Computed values

[BLYP] TaLa2LiS4O2 [P1]: energy of formation = -2.31 eV per atom
[AM05] Cu2CdHfSe2Te2 [Fmm2] (remark: doubtful: it includes the strain energy of another functional's geometry): energy of formation = -0.37 eV per atom
[RPA@r2SCAN] AgAuScY [F-43m]: energy of formation = -0.54 eV per atom
[PBEsol] KRb3F8 [Immm]: energy of formation = -1.71 eV per atom
[SOGGA11] KAu [Cmcm]: energy of formation = 0.02 eV per atom
[r2SCAN] In4Cd4Sr3Ba [Pm]: energy of formation = -0.51 eV per atom
[HSE06] ZnBa2O3 [Immm]: energy of formation = -2.15 eV per atom
[MACE-MPA-0 (machine-learned potential)] NbZr [Fd-3m]: energy of formation = 0.10 eV per atom